Calculated properties

the reaction Ru(C2H5)Cp(CO)2* → Ru(C2H5)(CO)2* + (Cp)* on Ru(10-15) precovered with 8.9 O per nm² (slab cell with a surface area of 1.69 nm²) was studied in optB88-vdW//rev-vdW-DF2 (remark: the same calculation in rev-vdW-DF2 missed its lab check on clean surfaces' barriers; the layer has a lower arrangement that the search missed; the layer rearranges into a higher form than its reference, and a lower one may exist; the search may have missed a lower arrangement of the layer; DFT didn't follow the whole path; it binds differently on the clean surface; the clean surface's value is doubtful), where its ΔΔE_TS (covered − clean, each vs. gas phase) equals 2.50 eV.
Within RPBE//rev-vdW-DF2, the reaction Ir(CH2CHCHCH2)(Cp)* → Ir(cyclo[CCHCHCHCH])(CH2CHCHCH2)* + H* on Ir(111) precovered with 7.4 O per nm² (slab cell with a surface area of 1.61 nm²) is found to have a ΔΔE_TS (covered − clean, each vs. gas phase) of 0.03 eV.
Within RPBE//rev-vdW-DF2, the reaction Rh(C2H4)2(Cp)* → Rh(cyclo[CCHCHCHCH])(C2H4)2* + H* on Rh(211) precovered with 11.2 H per nm² (slab cell with a surface area of 1.78 nm²) (remark: the clean surface was searched harder than the layer; the clean surface's value is doubtful) is found to have a ΔΔE_TS (covered − clean, each vs. gas phase) of 1.18 eV.
Within optB88-vdW//rev-vdW-DF2, the reaction Mo(PhEt)2* + O* → Mo(cyclo[C(CHCH3)CHCHCHCHCH])(PhEt)* + OH* on Mo(321) precovered with 7.8 O per nm² (1.67 nm² cell, PhEt: ethylbenzene) (remark: the same calculation in rev-vdW-DF2 missed its lab check on clean surfaces' barriers; the barrier may be far too high, as the path may not begin at the reactant's lowest pose; the clean surface was searched harder than the layer; only an estimate, as no saddle converged; it binds differently on the clean surface; the clean surface's cell may differ in width) is found to have a ΔΔE_TS (covered − clean, each vs. gas phase) of 3.92 eV.